First-principles data

At the transition-state theory on rev-vdW-DF2//r²SCAN+rVV10 level, the reaction Ru(EtCp)2 → C14H17Ru* + H* (by C-H scission, on the surface's metal atoms; Ru(EtCp)2 = bis(ethylcyclopentadienyl)ruthenium) at a full inhibitor layer of butanal (bound by butanal → C4H7O* + ½ H2; 5.6 per nm²), less one molecule per cell, on pristine TiN(100) (1.78 nm² supercell, gas pressure 10 Pa) (remark: not checked against measurements; a higher saddle may lie on the way; an unconfirmed saddle; with estimated vibrations) shows an Arrhenius activation energy Ea with the adsorbed state as initial state, T = 250 °C of 2.23 eV, a log10 of the first-order rate constant for reaction of the adsorbed species, in s⁻¹, at 250 °C of -8.0 and a log10 of the reaction probability at 250 °C of -23.5.
At the transition-state theory on r²SCAN+rVV10 level, the reaction O-H* + MoCp2H2 → O-MoH(C5H5)2* + H2 (MoCp2H2 = bis(cyclopentadienyl)dihydridomolybdenum) on methylated a-SiO2 (SiOCH model) with 2.8 Si-CH3 and 1.4 OH per nm² (1.45 nm² supercell, gas pressure 10 Pa) (remark: this method missed its lab check on sticking probabilities; one patch of a glass that a learned potential made; the slab may have a lower form; with estimated vibrations) shows an Arrhenius activation energy Ea with the adsorbed state as initial state, T = 250 °C of 1.88 eV, a log10 A (s⁻¹), reaction from the adsorbed state, 250 °C of 12.4, a log10 of the first-order rate constant for reaction of the adsorbed species, in s⁻¹, at 250 °C of -5.8, a log10 of the reverse rate constant in s⁻¹ at 250 °C of -3.5 and a log10 of the reaction probability at 250 °C of -15.6.
At the transition-state theory on optB88-vdW//r²SCAN+rVV10 level, the reaction N-H* + LaCp3 → N-La(C5H5)2* + CpH (LaCp3 = tris(cyclopentadienyl)lanthanum) on a-Si3N4 slab terminated by NH2 (4.3 nm⁻²) and NH (4.3 nm⁻²) (1.16 nm² supercell, gas pressure 10 Pa) (remark: r2SCAN+rVV10 missed its lab check on sticking probabilities; crowded by its periodic images; its edge-sharing tetrahedra may be unusually reactive; one patch of a glass that a learned potential made; the slab has a lower form) shows an Arrhenius activation energy Ea with the adsorbed state as initial state, T = 250 °C of 0.82 eV, a log10 of the first-order rate constant for reaction of the adsorbed species, in s⁻¹, at 250 °C of 5.4, a log10 of the reverse rate constant in s⁻¹ at 250 °C of 9.7 and a log10 of the reaction probability at 250 °C of 0.0.
At the transition-state theory on rev-vdW-DF2//r²SCAN+rVV10 level, the reaction [C6H5N]H* + MoCp2H2 → [C6H5N]MoH(C5H5)2* + H2 (MoCp2H2 = bis(cyclopentadienyl)dihydridomolybdenum) at a full inhibitor layer of aniline (bound by aniline + OH* → C6H6N* + H2O; 4.5 per nm²) on a-Al2O3 with an OH site density of 7.2 sites/nm² (1.11 nm² supercell, gas pressure 10 Pa) (remark: not checked against measurements; from a constrained structure, not a true saddle; one patch of a glass that a learned potential made; the slab has a lower form; with estimated vibrations) shows an Arrhenius activation energy Ea with the adsorbed state as initial state, T = 250 °C of 6.30 eV, a log10 of the first-order rate constant for reaction of the adsorbed species, in s⁻¹, at 250 °C of -48.4 and a log10 of the reaction probability at 250 °C of -62.4.
At the transition-state theory on optB88-vdW//r²SCAN+rVV10 level, the reaction [C4H9S]* + Ta(NMe2)5 → NMe2* + [C4H9S]Ta(NMe2)4 (Ta(NMe2)5 = pentakis(dimethylamido)tantalum) at a full inhibitor layer of butanethiol (bound by BuSH → C4H9S* + ½ H2; 6.1 per nm²) on bare Cu(111) (1.48 nm² cell, gas at 10 Pa) (remark: not checked against measurements; a surface atom is drawn up, over an unknown barrier; an inhibitor lifts off the surface, over an unknown barrier; from a constrained structure, not a true saddle; includes a rearrangement of the surface; the top may be a constrained point on the way into the layer; with estimated vibrations) shows an Arrhenius activation energy Ea with the adsorbed state as initial state, T = 250 °C of 2.60 eV, a log10 of the first-order rate constant for reaction of the adsorbed species, in s⁻¹, at 250 °C of -11.0 and a log10 of the reaction probability at 250 °C of -24.6.
At the transition-state theory on r²SCAN+rVV10 level, the reaction Ru(C6H6)(chd) → C12H13Ru* + H* (by C-H scission; Ru(C6H6)(chd) = (benzene)(1,3-cyclohexadiene)ruthenium) at a full inhibitor layer of (dimethylamino)trimethylsilane (bound by SiMe3(NMe2) → SiC5H14N* + ½ H2; 1.9 per nm²), less one molecule per cell, on bare Ru(0001) surface (1.57 nm² supercell, gas pressure 10 Pa) (remark: not checked against measurements; a higher saddle may lie on the way; with estimated vibrations) shows an Arrhenius activation energy Ea with the adsorbed state as initial state, T = 250 °C of 0.05 eV, a log10 A (s⁻¹), reaction from the adsorbed state, 250 °C of 13.1, a log10 of the first-order rate constant for reaction of the adsorbed species, in s⁻¹, at 250 °C of 12.6, a log10 of the reverse rate constant in s⁻¹ at 250 °C of 9.2 and a log10 of the reaction probability at 250 °C of 0.0.
At the transition-state theory on optB88-vdW//r²SCAN+rVV10 level, the reaction IMe → C5H7N2* + H* (by C-H scission; IMe = 1,3-dimethylimidazol-2-ylidene) on bare W(110) surface (1.13 nm² supercell, gas pressure 10 Pa) (remark: r2SCAN+rVV10 missed its lab check on sticking probabilities) shows an Arrhenius activation energy Ea with the adsorbed state as initial state, T = 250 °C of 0.93 eV, a log10 of the first-order rate constant for reaction of the adsorbed species, in s⁻¹, at 250 °C of 3.6, a log10 of the reverse rate constant in s⁻¹ at 250 °C of 1.2 and a log10 of the reaction probability at 250 °C of 0.0.
According to transition-state theory on rev-vdW-DF2//r²SCAN+rVV10, the reaction aniline → NHPh* + H* (by N-H scission, opening one of the surface's Si-Si bonds) on dimerized Si(100)-(2×1) slab bearing one OH per dimer along one side of the row and one H per dimer along the other (1.18 nm² supercell, gas pressure 10 Pa) (remark: this method missed its lab check on sticking probabilities; the saddle covers only part of the step) has an Arrhenius activation energy Ea with the adsorbed state as initial state, T = 250 °C of 1.26 eV, a log10 of the first-order rate constant for reaction of the adsorbed species, in s⁻¹, at 250 °C of 0.7, a log10 of the reverse rate constant in s⁻¹ at 250 °C of 0.3 and a log10(forward TOF / s⁻¹) at 250 °C, without the back reaction of -6.3.
At the transition-state theory on rev-vdW-DF2//r²SCAN+rVV10 level, the reaction O-H* + Hf(NEtMe)4 → O-Hf(NEtMe)3* + HNEtMe (Hf(NEtMe)4 = tetrakis(ethylmethylamido)hafnium) at a full inhibitor layer of trimethoxy(propyl)silane (bound by Si(nPr)(OMe)3 + H* → SiC5H13O2* + CH4O; 2.5 per nm²), less one molecule per cell, on amorphous HfO2 with 6.7 OH per nm² (1.19 nm² cell, gas at 10 Pa) (remark: not checked against measurements; crowded by its periodic images; one patch of a glass that a learned potential made; with estimated vibrations) shows an Arrhenius activation energy Ea with the adsorbed state as initial state, T = 250 °C of 1.39 eV and a log10 of the first-order rate constant for reaction of the adsorbed species, in s⁻¹, at 250 °C of -3.3.
According to transition-state theory on optB88-vdW//r²SCAN+rVV10, the reaction AcOH → C2H3O* + O* + H* (in which further bonds part too; AcOH = acetic acid) on bare Mo(110) (1.12 nm² cell, gas at 10 Pa) (remark: r2SCAN+rVV10 missed its lab check on sticking probabilities; the adsorbed molecule has a nearly broken bond) has an Arrhenius activation energy Ea with the adsorbed state as initial state, T = 250 °C of 0.37 eV and a log10 of the first-order rate constant for reaction of the adsorbed species, in s⁻¹, at 250 °C of 9.6.